Computed values

Formula  Space group  System  Method  Remark  Result
gaseous Ru(allyl)2(cod)  -  name: bis(allyl)(1,5-cyclooctadiene)ruthenium  binary-encounter-Bethe (BEB) theory on Hartree-Fock orbitals with an ωB97M-V threshold  not checked against measurements; Hartree-Fock's electronic state may differ from DFT's  σ_ion (total, electron impact, 8 eV) 0.128 Å²; σ_ion (total, electron impact, 10 eV) 0.933 Å²; σ_ion (total, electron impact, 12 eV) 2.79 Å²; σ_ion (total, electron impact, 15 eV) 6.70 Å²; σ_ion (total, electron impact, 20 eV) 14.9 Å²; σ_ion (total, electron impact, 30 eV) 27.2 Å²
the gas-phase ion-pair formation e⁻ + WO2H(OiPr) → WO2H⁻ + OiPr⁺ (rearranged) + e⁻  -  -  r²SCAN-D4//ωB97X-D3(BJ)  not checked against measurements; a ground state's spin is unsure  thermochemical reaction threshold ΔE(0 K) 8.69 eV
AsOI2⁻(g) → AsI2(g) + O⁻(g)  -  -  ωB97M-V//ωB97X-D3(BJ)  not checked against measurements  ΔE of dissociation at 0 K 6.01 eV
cubic InP  F-43m  Mn atom occupying an In lattice site, charge state -1, 5 unpaired electrons, free-carrier scattering neglected, defect concentration 1 × 10²⁰ cm⁻³  HSE06 (partly with r²SCAN force constants) + T-matrix and Boltzmann transport  the same calculation in r2SCAN missed its lab check on dopants that give free carriers; leaves out scattering by the defect's spin or reorientation; the change in the bonds probably reaches beyond the atoms calculated  lattice thermal conductivity κ_L at room temperature in the mass-only approximation for defect scattering 45.9 W/mK
wurtzite-type Al0.67Sc0.33N with boron substituted on 8.33% of the cation sites  -  (0001) film, equibiaxial strain -3%, one SQS realization (Al28Sc16B4N48), lowest unconstrained path found for polarization switching in 48 f.u.  HSE06 on r²SCAN+rVV10 geometries  -  calculated E_gap (at the transition state) 3.88 eV
gaseous C2F5Cl  -  name: chloropentafluoroethane  ωB97M-V//ωB97X-D3(BJ)  -  Cl 3p contribution to the orbital from which the electron is removed in vertical ionisation 81 %; F 2p contribution to the orbital from which the electron is removed in vertical ionisation 11 %; C 2p contribution to the orbital from which the electron is removed in vertical ionisation 5 %; r.m.s. radius of the orbital that loses an electron on vertical ionisation 1.5 Å
TaN  Fm-3m  cleavage fracture on (100) planes, cleaved between atomic layers 2.20 Å apart, each surface terminated by both Ta and N  PBEsol on rescaled r²SCAN geometries  not checked against measurements; may be of another magnetic state; in r2SCAN the structure is unstable, or nearly so, even before it's strained  unrelaxed work of separation (both surfaces combined) 3.90 J/m2; maximum traction under rigid separation (estimated at the r2SCAN peak-traction opening) 38.0 GPa
monoclinic HfO2  P21/c  Sn on Hf's site, charge -1, spin 1/2, about C1 symmetry, nucleus: Sn with 6 O at 2.06 to 2.37 Å, part of the defect and with the most spin  PBEsol on HSE06 geometries  this charge is never the stable one  spin density integrated over the atom's Voronoi cell 0.356 electrons
dicobalt hexacarbonyl tert-butylacetylene adsorbed on α-cristobalite SiO2(101) with 2.4 OSiMe3 and 2.4 OH per nm²  -  coverage 0.61 per nm², intact  r²SCAN+rVV10  one of several forms of this termination  minimum non-bonding separation of adsorbate C from surface H 2.66 Å
hydroxylated monoclinic ZrO2(-111), with 2.3 terminal OH, 2.3 bridging OH and 2.3 H2O per nm²  -  band of the rock of OH2 bonded to Zr (mixed with the wag of OH2 bonded to Zr; bend of OH bonded to two Zr; one mode per cell), 1.3 nm² cell  r²SCAN+rVV10  not checked against measurements  infrared intensity I_⊥ (per cell, field perpendicular to the surface plane) 76 km/mol
amorphous InGaZnO_x (In/Ga/Zn molar ratio 10/1/1)  -  In atom (bonded to 6 O at 2.10 to 2.52 Å), defect-free quenched configuration #4  LAK on r²SCAN geometries  such values missed their lab check, which had only other elements; a learned potential made the glass  nuclear quadrupole interaction constant C_Q(¹¹⁵In) 233 MHz
pristine Mo(110)  -  reaction MoCl5 → MoCl4* + Cl* at a full inhibitor layer of 3-hexyne (bound by hexyne → C6H9* + ½ H2; 3.3 per nm²), 1.54 nm² supercell  optB88-vdW//r²SCAN+rVV10  not checked against measurements; the top may be a constrained point on the way into the layer  E_TS relative to the separated reactants -0.93 eV
HfO2/SiO2 on strained Si0.75Ge0.25(001) with the in-plane lattice constant of Si  -  O atom (bonded to 1 Si at 1.71 Å and 3 Hf at 2.27 to 2.33 Å; 2.0 Å into the amorphous HfO2 from the SiO2/HfO2 interface nearest the channel's upper face) in a stack  HSE06 ΔSCF  atoms' shifts narrowly missed their lab check; one small model of the interface; the alloy is an ordered stand-in; includes this model's interface dipole  O 1s CLS (ref. mean BE inside a-SiO2 on the upper channel surface) -0.23 eV
CaTiO3 crystallized in a perovskite lattice  -  (111) film at +2% biaxial strain, space group Pc, pseudocubic axes a ≤ b ≤ c, single domain at 0 K and fixed strain  DFT (LDA)  the same calculation in r2SCAN+rVV10 missed its lab check; the cell is polar, so this may be a frozen ferroelectric's response; r2SCAN+rVV10 overestimates undoped CaTiO3's permittivity  mean zero-frequency dielectric permittivity ε(0) 243; static dielectric constant perpendicular to the film 232; ε_a(0) 256; ε_b(0) 256; c-axis static dielectric constant 218
non-crystalline Al2O3 with 7.2 surface OH groups per square nanometer  -  reaction [C6H6N]* + Mo(C6H6)2 → [C6H6N]Mo(C6H6)* + C6H6 at a full inhibitor layer of aniline (bound by aniline + OH* → C6H6N* + H2O; 4.5 per nm²), less one molecule per cell,, cell footprint 1.11 nm², gas pressure set to 10 Pa  transition-state theory on rev-vdW-DF2//r²SCAN+rVV10  not checked against measurements; a structure isn't fully relaxed; from a constrained structure, not a true saddle; one patch of a glass that a learned potential made; the slab has a lower form; the true top may be higher; with estimated vibrations  lg of the reactive collision probability at the surface at 250 °C -22.4
diamond (C)  -  Be_i migration, path: the lowest for long-range travel, charge +2  DFT (r2SCAN)  this method missed its lab check  lowest eigenvalue of the saddle-point elastic dipole tensor relative to the orientation-averaged ground state (positive for lattice expansion) -4.3 eV; middle eigenvalue of ΔP = P_saddle − ⟨P_ground state⟩, with ⟨ ⟩ the average over orientations (positive for lattice expansion) 7.7 eV; maximum eigenvalue of the elastic dipole difference P_saddle − ⟨P_gs⟩, with ⟨ ⟩ the average over orientations (positive = expansive) 7.7 eV
In4AsP3  P-43m  F on P's site, an ordered alloy  DD-RSH-CAM  -  highest stable charge q 2 e; q_min (lowest stable charge state) 0.00 e
TiCpCl adsorbed on Al-terminated γ-TiAl(110)  -  -  rev-vdW-DF2  -  Bader charge on the adsorbate (net) -0.25 e; work function change upon adsorption at one adsorbate per 1.37 nm² -0.29 eV; upper end of the adsorbate's harmonic vibrational spectrum 3153 cm⁻¹
amorphous In-Ga-Zn oxide (In:Ga:Zn = 1:3:2)  -  O atom (neighbours Ga at 1.82 Å (which has 3 O), Ga at 1.93 Å (4 O), Zn at 2.11 Å (4 O); 1.92 Å from the defect) at an O vacancy (charge +1; the missing O was bonded to 3 Ga; nearest metals Ga at 1.7 Å, Ga at 1.8 Å, Ga at 1.9 Å, Zn at 3.5 Å and Zn at 3.5 Å)  HSE06 on r²SCAN geometries  a learned potential made the glass; this form is never the stable one in HSE06  integrated s spin density within the atom's PAW sphere 0.007 electrons; p component of the local spin magnetization in the PAW sphere 0.077 electrons
gas-phase dissociative electron attachment e⁻ + AlH(NEt2) → AlH + NEt2⁻  -  -  r²SCAN-D4//ωB97X-D3(BJ)  not checked against measurements  thermochemical reaction threshold ΔE(0 K) 1.97 eV
gaseous Al(N(CH3)2)2F  -  10 Pa in N2 carrier gas at 100 Pa  unimolecular rate theory on PBE0-D3(BJ)  the same calculation in ωB97M-V missed its lab check on main-group rates  log10 of the summed rate of all one-step unimolecular decomposition pathways in s⁻¹ at 100 °C -10.2; log10 of the summed rate of all one-step unimolecular decomposition pathways in s⁻¹ at 200 °C -5.2; log10 of the summed rate of all one-step unimolecular decomposition pathways in s⁻¹ at 300 °C -1.9; log10 of the summed rate of all one-step unimolecular decomposition pathways in s⁻¹ at 400 °C 0.4; temperature at which the overall one-step unimolecular dissociation rate reaches 0.01 s⁻¹ 295 °C
the sixth transition state in the aqueous cleavage of the Si-N bond of Si(NH2)3-NHSiH3 (a cluster model of silicon nitride) by water (helped by H2SO4)  -  3 further explicit waters, etchant at 1 mol/L, its parts already together, associative path; at this point: H transfer  ωB97M-V/SMD//B3LYP-D4  the vibrations don't confirm a saddle  Si-N Wiberg bond order (bond to the leaving group) 0.65; IAO partial charge of the central Si 1.73 e; net atomic charge of the leaving N from IAO population analysis -1.19 e
wurtzite AlN  P63mc  N vacancy defect, charge +2, spin 1/2, about C3v symmetry, nucleus: Al with 3 N at 1.83 to 1.84 Å, with the most spin, mean of 3 alike  DD-PBE0 on HSE06 geometries  -  ²⁷Al quadrupolar coupling constant 24.3 MHz; spin density integrated over the atom's Voronoi cell 0.200 electrons
interstitial H in amorphous InGaZnO4 of low density (5.53 g/cm³)  -  charge -1, as a hydroxyl whose O is bonded to Ga at 1.98 Å, In at 2.21 Å, with the next O 2.0 Å from H  DFT (r2SCAN)  a learned potential made the glass; this method's wavenumbers just missed their lab check  O-H stretching frequency in the harmonic approximation 3550 cm⁻¹; O-H bond length 0.975 Å; Bader charge on H 0.60 e
Ga2O3 with an amorphous structure  -  Ga atom (bonded to 5 O at 1.84 to 2.01 Å), defect-free quenched configuration #4  r²SCAN with semicore states  such values missed their lab check; a learned potential made the glass  ⁷¹Ga quadrupole coupling constant (C_Q) -11.3 MHz
subsurface fluorine occupying an interstitial position in Si-terminated C54-type TiSi2(111)  -  axes a < b < c, the most weakly bound atom of an adsorbed layer of 4.4 F atoms/nm² (3 per cell), with the others left on the surface, most stable site 2.15 to 4.3 Å deep  rev-vdW-DF2  the clean surface is partly reconstructed  height of F relative to the top atomic plane of the clean surface -3.31 Å; distance from the fluorine atom to its nearest silicon neighbor 1.85 Å; distance from the fluorine atom to its nearest titanium neighbor 2.09 Å; nearest-neighbor F–F distance between this atom and the rest of the layer 5.65 Å; F Bader charge -0.94 e
single adatom of Ru on Cu(111) with one quarter of its top-layer sites taken by Ta  -  -  r²SCAN+rVV10  this method missed its lab check on metal adatoms; the added element's arrangement is assumed; one such structure, met by chance  adsorption energy vs. the gas-phase atom in the incorporated or restructured geometry -6.566 eV
W native oxide, modeled as a-WO3 with 4.1 OH/nm²  -  MoCl5 adsorbed on a full inhibitor layer of (dimethylamino)trimethylsilane (bound by SiMe3(NMe2) + H* → SiC3H9* + C2H7N; 2.7 per nm²), less one molecule per cell,, 1.46 nm² supercell  HSE06-D3(BJ)//r²SCAN+rVV10  not checked against measurements; one patch of a glass that a learned potential made  molecular adsorption energy (negative if bound) -1.00 eV
cassiterite (SnO2)  -  N atom occupying an O lattice site, q = -1  DFT (PBEsol)  -  d_N–Sn (3 nearest Sn) 2.02 Å; N–Sn stretching force constant for the 3 nearest Sn neighbors 13.3 eV/Å²; d_NN(N–O) 2.67 Å; bond-stretching force constant k between N and its nearest O neighbor 4.4 eV/Å²
amorphous In-Ga oxide (In:Ga = 2:1)  -  O atom (bonded to 3 In and 1 Ga at 1.84 to 2.37 Å), defect-free, quenched sample 1  r²SCAN with semicore states  such values missed their lab check; a learned potential made the glass  electric quadrupole coupling constant C_Q of the O-17 nucleus -3.46 MHz
3-atom ruthenium cluster on the (110) surface of tungsten  -  energetically best arrangement flat on the substrate  r²SCAN+rVV10  -  r_min(Ru-Ru) within the cluster 2.88 Å; shortest distance to a surface W atom 2.39 Å; overall charge state of the cluster from Bader charge analysis -1.71 e; net Hirshfeld spin moment of the cluster 0.0 Bohr magnetons; binding energy of the cluster to the surface, relative to the free cluster in the same frozen geometry (positive if bound) 17.06 eV
Si-O bond breaking by H2PO4⁻(aq) in SiO2 modeled as a Si(OSiH3)F2-OSiH3 cluster  -  microsolvated by 3 extra waters, 1 mol/L etchant, associative route  ωB97M-V/SMD//B3LYP-D4  this method missed its lab check  relative Gibbs energy of the pre-reactive complex (25 °C, separated reactants as zero) 21.5 kJ mol⁻¹; relative free energy ΔG of the adduct IM1 at 25 °C (separated reactants taken as zero) 2.0 kJ mol⁻¹; free energy of the second transition state (formation of the Si–O bond) relative to the isolated reactants at 25 °C 30.6 kJ mol⁻¹; ΔG(separated reactants → adduct Int2) at 25 °C 16.2 kJ mol⁻¹; Gibbs energy of the third reaction intermediate (adduct) minus the summed Gibbs energies of the individual reactants at 25 °C 36.2 kJ mol⁻¹; free energy of the adduct INT4 relative to the isolated reactants at 25 °C 32.3 kJ mol⁻¹